* SrVF4 (space group #15): r²SCAN+U elastic constant (C46) -1.8 GPa
* LaIr2Sb2 (space group P4/nmm): r2SCAN electrons per atom (filled shells, La 5d) 2.2, band centre from the Fermi level (filled shells, La 5d) -2.64 eV, electrons per atom (filled shells, La 4f) 0.2, band centre from the Fermi level (filled shells, La 4f) -1.86 eV, electrons per atom (filled shells, Ir 5d) 8.2, band centre from the Fermi level (filled shells, Ir 5d) -2.98 eV
* YbFe2P2 (space group #139): r2SCAN absorption of a small sphere in water (400 to 700 nm) 17 μm²/μm³, absorption of a small sphere in water (700 to 1350 nm) 6.9 μm²/μm³
* Cs2NpF8 (space group #139): r²SCAN+U field gradient Vzz (Cs) 3.58 ×10²¹ V/m², field gradient's asymmetry (Cs) 0.00, quadrupole coupling size (Cs) 0.297 MHz, highest NQR line (Cs) 0.064 MHz, field gradient Vzz (F) 9.87 ×10²¹ V/m², field gradient's asymmetry (F) 0.08
* TlMg(SO4)2 (space group #148): r2SCAN field gradient Vzz (S) 0.86 ×10²¹ V/m², field gradient's asymmetry (S) 0.30, quadrupole coupling size (S) 1.45 MHz, highest NQR line (S) 0.733 MHz
* Na3Ce2AgSe6 (space group #12): r²SCAN+rVV10 shifted to the HSE06 gap refractive index at long wavelengths 2.76, electronic permittivity 7.62, refractive index at 589 nm 1.92, birefringence at long wavelengths 0.394, birefringence at 589 nm 1.187, onset of direct absorption at 1 per μm 1.61 eV
* Ba4SnSb (space group #141): r2SCAN net spin moment (with spin-orbit coupling) 0.98 μB per formula unit
* CaAuGe (space group #62): r2SCAN plasma frequency 2.74 eV, rms Fermi velocity 4.94 ×10⁵ m/s, resistivity times mean free path 36.0 ×10⁻¹⁶ Ω m², lowest plasma frequency 1.55 eV, highest plasma frequency 3.50 eV, resistivity times mean free path along best axis 21.9 ×10⁻¹⁶ Ω m²
* SrAu (space group P21/m): r2SCAN plasma frequency 2.85 eV, rms Fermi velocity 4.22 ×10⁵ m/s, resistivity times mean free path 28.0 ×10⁻¹⁶ Ω m², lowest plasma frequency 2.18 eV, highest plasma frequency 3.53 eV, resistivity times mean free path along best axis 20.1 ×10⁻¹⁶ Ω m²
* BaMgCrF7 (space group P21/c): HSE06 theoretical band gap 5.88 eV
* Na4CoIr3S8 (space group R-3m): HSE06 theoretical band gap 1.69 eV
* TaCo2Rh (space group #123): r2SCAN electrons per atom (filled shells, Ta 5d) 4.0, band centre from the Fermi level (filled shells, Ta 5d) -3.36 eV, electrons per atom (filled shells, Co 3d) 7.8, band centre from the Fermi level (filled shells, Co 3d) -2.05 eV, electrons per atom (filled shells, Rh 4d) 8.3, band centre from the Fermi level (filled shells, Rh 4d) -3.32 eV